With r²SCAN, we obtain for an extra In atom in amorphous TiN (relaxed from the largest voids, mean over sites) (remark: a learned potential made the glass) a Bader charge of In (at the easiest hop's saddle) of -0.11 e.
Calculations on a Mg interstitial defect (Mg(i)) in V2N in No. 162 with PBEsol on r²SCAN geometries (remark: not checked against measurements; it pushes an atom of V off its site) yield a solution energy (against bulk Mg) of 6.81 eV.